{"compound": "substrate-free HfO₂ film 8 cation layers thick, cut parallel to the (100) plane of the tetragonal P42/nmc crystal", "system": "indexing cell 3.6 Å × 3.6 Å × 5.2 Å, O-to-NH substitution density of 1 per 37 Å² per side", "method": "r²SCAN on r²SCAN+rVV10 geometries", "remark": "not checked against measurements; the film left that phase as it relaxed, and what it became depends on the search; sensitive to the arrangement of H", "magnitude of the difference between its faces' vacuum levels [eV]": 0.00}
{"compound": "self-supporting (112)-cut sheet of tetragonal anatase (I41/amd) TiO₂ made up of 6 layers of cations", "system": "NH₃ uptake: 1 per 29 Å² per face", "method": "PBEsol on r²SCAN+rVV10 geometries", "remark": "not checked against measurements; sensitive to the arrangement of H", "magnitude of the difference between its faces' vacuum levels [eV]": 0.01}
{"compound": "a free-standing (0001) film of 8 cation layers cut from α (corundum, R-3c) Al2O3", "system": "indexed on a 4.8 × 4.8 × 13.0 Å cell, with 1 NH3 taken up on each face per 20 Å² cell", "method": "LDA on r²SCAN+rVV10 geometries", "remark": "not checked against measurements; sensitive to the arrangement of H", "magnitude of the difference between its faces' vacuum levels [eV]": 0.00}
{"compound": "nonpolar o-phase (Pbcn) Hf₀.₅Zr₀.₅O₂ (001) film with 6 layers of metal ions and vacuum on both sides", "system": "orientation given in the axes of a 5.0 × 5.7 × 5.2 Å cell, Hf planes alternating with Zr planes, 1 H₂O per surface, in-plane cell area 28 Å²", "method": "PBEsol on r²SCAN+rVV10 geometries", "remark": "not checked against measurements; sensitive to the arrangement of H", "magnitude of the difference between its faces' vacuum levels [eV]": 0.00}
{"compound": "a free-standing (100) film of 6 cation layers cut from non-polar orthorhombic (Pbcn) ZrO2", "system": "indexed on a 5.0 × 5.6 × 5.2 Å cell, with 2 H2O taken up on each face per 29 Å² cell", "method": "PBEsol on r²SCAN+rVV10 geometries", "remark": "not checked against measurements; the Pbcn crystal isn't quite a minimum; sensitive to the arrangement of H", "magnitude of the difference between its faces' vacuum levels [eV]": 0.00}
{"compound": "a free-standing (100) film of 8 cation layers cut from rock salt (Fm-3m) MgO", "system": "2×2 cell, with 4 HF taken up on each face per 35 Å² cell", "method": "r²SCAN on r²SCAN+rVV10 geometries", "remark": "not checked against measurements; it may have no barrier to the lower form; sensitive to the arrangement of H; only metastable", "magnitude of the difference between its faces' vacuum levels [eV]": 2.38}